Simulation summary

With LAK + Landauer transport, we obtain for Ta at the Σ9 (114)[1-10] symmetric tilt grain boundary in bcc Mo (substituted for Mo, areal solute concentration 4.75 atoms/nm²) (remark: the same calculation in r2SCAN missed its lab check on pure metals' clean boundaries; may not be converged) a solute-induced increase in specific grain boundary resistance of -0.060 fΩ m², an areal resistance of 0.899 fΩ m², a ⟨R⟩, average electron reflection probability of 51.6 % and a Landauer conductance per unit cross-sectional area of 0.5736 ×10¹⁵ S/m².